First-principles data

We ran r2SCAN + Boltzmann transport with a constant mean free path on CsTe2O6 in Fd-3m (r2SCAN structure) (remark: not checked against measurements; its Fermi surface is small, so slight doping could change this greatly) and found that its transverse orbital magnetoresistance Δρ/ρ (averaged over three axes, with field times mean free path at 100 T nm) is 8.9 %, its transverse orbital magnetoresistance Δρ/ρ (averaged over three axes, with field times mean free path at 1000 T nm) is 300 %, its longitudinal orbital magnetoresistance Δρ/ρ (averaged over three axes, with field times mean free path at 100 T nm) is 1.1 % and its longitudinal orbital magnetoresistance Δρ/ρ (averaged over three axes, with field times mean free path at 1000 T nm) is 11 %.
We ran HSE06-D3(BJ) on r2SCAN+rVV10 geometries on a parallel bilayer of MoSe2 sliding from AbA BcB to AbA CaC stacking (at +1% biaxial strain, sites lettered from the bottom, anions in capitals) (remark: not checked against measurements) and found that its change in the electrostatic potential step (vacuum above minus below) is 99.0 mV and its switchable 2D polarization (half the magnitude of the change in the vertical dipole per area) is 0.438 pC/m.
When a Ru_{Ti} center in Ti₅Si₃ in P6₃/mcm (the lowest of the inequivalent sites, rich limits set by the pure elements or spontaneous vacancies, ignoring other compounds) is calculated with RPBE on r2SCAN geometries (remark: not checked against measurements), the solution energy (Ti-rich, Ru from bulk Ru) is -0.02 eV and the solution energy (Si-rich, Ru from bulk Ru) is -1.22 eV.
When the reaction O-H* + HfCp(OMe)3 → O-Hf(C5H5)(OMe)2* + MeOH (HfCp(OMe)3 = (cyclopentadienyl)trimethoxohafnium) on beta-Si₃N₄ (0001) with 6.0 OH and 6.0 NH groups per nm² (1.50 nm² cell, gas at 10 Pa) is calculated with transition-state theory on r2SCAN+rVV10 (remark: this method missed its lab check on sticking probabilities; the slab has a lower form), the log10 of the net rate per site in s⁻¹, ignoring competing reactions (150 °C) is 4.1, the log10 of the net rate per site in s⁻¹, ignoring competing reactions (250 °C) is 3.9, the log10 of the net rate per site in s⁻¹, ignoring competing reactions (350 °C) is 3.0 and the log10 of the net rate per site in s⁻¹, ignoring competing reactions (450 °C) is 1.9.
We ran LC-ωPBE-D3(BJ)/SMD//B3LYP-D4 on the aqueous reaction HF + Ge(OH)3(OGeH3) → GeH3(OH) + GeF(OH)3 (undissociated molecules at 1 mol/L in pure water, no explicit solvent) (remark: checked against only a few measurements; the continuum hydrates HF too weakly) and found that its Gibbs energy of reaction at 25 °C is -22.1 kJ/mol.
We ran r2SCAN + T-matrix and Boltzmann transport on a Pt_{C} center in C in Fd3̄m (charge -1, 3 unpaired electrons, no free-carrier scattering) (remark: this method missed its lab check on dopants that give free carriers; leaves out scattering by the defect's spin or reorientation) and found that its lattice thermal conductivity at 300 K (1e17 defects/cm³) is 2310 W/(m K), its lattice thermal conductivity at 300 K (1e18 defects/cm³) is 2150 W/(m K), its lattice thermal conductivity at 300 K (1e19 defects/cm³) is 1430 W/(m K) and its lattice thermal conductivity at 300 K (1e20 defects/cm³) is 438 W/(m K).
We ran r2SCAN+rVV10//rev-vdW-DF2 on the reaction Ru(cyclo[C(CHCH3)CHCHCHCH])* → Ru* + cyclo[C(CHCH3)CHCHCHCH]* on Ru(10-11) (remark: the same calculation in rev-vdW-DF2 missed its lab check) and found that its activation barrier from the adsorbed reactant is 0.26 eV.
When the gas-phase reaction Al2Cl6 → 2 AlCl3 is calculated with rev-vdW-DF2//PBE0-D3(BJ) (remark: not checked against measurements), the dissociation enthalpy at 298 K is 116.6 kJ/mol.
We ran r2SCAN+rVV10 on a Si atom (in H8NSi3; bonded to 2 H and N, and to Ge of the surface) of reacted trisilylamine (split into H8NSi3 (on Ge) and H (on Ge)) on bare Ge(100), with buckled dimers (p(2×2)) (coverage 0.78 per nm²) (remark: other products may be lower) and found that its bond length Si-H is 1.49 Å, its bond length Si-N is 1.76 Å, its bond length Si-Ge (to the surface) is 2.39 Å and its height above the adsorbate-free surface's top heavy atom is 1.7 Å.
When CH₂CH* → CH₂C* + H* on Ir(211) is calculated with harmonic transition-state theory on r2SCAN+rVV10//rev-vdW-DF2 (remark: the same calculation in rev-vdW-DF2 missed its lab check on barriers), the log10 of the forward rate constant in s⁻¹ (200 °C) is 8.5, the log10 of the forward rate constant in s⁻¹ (300 °C) is 9.2, the log10 of the forward rate constant in s⁻¹ (400 °C) is 9.8 and the log10 of the backward rate constant in s⁻¹ (300 °C, per site at unit coverages) is 6.1.
When the reaction CH3Cl* → CH3* + Cl* on Si-terminated ZrSi2(021) (axes c < a < b) is calculated with r2SCAN+rVV10//rev-vdW-DF2 (remark: not checked against measurements), the reaction energy (each species adsorbed separately) is -2.68 eV.
When 1,3-dimethylimidazol-2-ylidene adsorbed on bare β-Mo2N(001) (coverage 0.69 per nm², intact) is calculated with rev-vdW-DF2 (remark: the same calculation in r2SCAN+rVV10 missed its lab check; the surface is metastable, as it has a lower form), the adsorption energy (negative if bound) is -2.60 eV.
We ran r2SCAN-D4//ωB97X-D3(BJ) on the gas-phase dissociation OiPr → MeCHO + CH3 (parent molecule: isopropoxyl radical) (remark: not checked against measurements) and found that its bond dissociation energy at 0 K is 0.27 eV.
We ran r2SCAN+rVV10 on a free-standing HfO₂ slab (parent phase: tetragonal P42/nmc, orientation: (101), cation layers: 8) (indexed on a 3.6 × 3.6 × 5.2 Å cell, in-plane lattice relaxed, with areas as cut, bare) (remark: this method missed its lab check; the film left that phase as it relaxed, and what it became depends on the search) and found that its change from the bulk in the spacing between cation layers 1 and 2 (counted from the surface, mean of both faces) is 18.3 %, its change from the bulk in the spacing between cation layers 2 and 3 (counted from the surface, mean of both faces) is 18.9 %, its change from the bulk in the spacing between cation layers 3 and 4 (counted from the surface, mean of both faces) is 19.2 % and its change from the bulk in the spacing between cation layers 4 and 5 (counted from the surface, mean of both faces) is 19.3 %.
When the gas-phase ion-pair formation e⁻ + MoCl4(OMe) → MoCl3(OMe)⁺ + Cl⁻ + e⁻ is calculated with B2GP-PLYP-D3(BJ)//ωB97X-D3(BJ) (remark: not checked against measurements), the thermochemical threshold energy at 0 K is 6.86 eV.
We ran ωB97X-D3(BJ) on the gas-phase reaction Ru(C2H5)Cp(CO) + Si(NH2)4 → RuH(NHSi(NH2)3)(C2H5)Cp(CO) (second reactant: a molecular model of an amino group; surface modeled: silicon nitride) (remark: a species has a lower, rearranged form) and found that its H-N distance (broken bond, in the product) is 3.30 Å, its H-N Mayer bond order (broken bond, in the product) is 0.00, its Ru-H distance (new bond in the product) is 1.56 Å, its Ru-H Mayer bond order (new bond in the product) is 0.75, its Ru-N distance (new bond in the product) is 2.07 Å and its Ru-N Mayer bond order (new bond in the product) is 0.71.